When an O vacancy with added H near the interface of SiO2 on 4H-SiC(11-20) (0.6 Å into the a-SiO<sub>2</sub> from interface 1) is calculated with TASK (remark: one site in one model; the passivant doesn't stay bonded at the defect; the same calculation in HSE06 missed its lab check), the +1/-1 CTL referenced to the 4H-SiC VBM is 1.04 eV.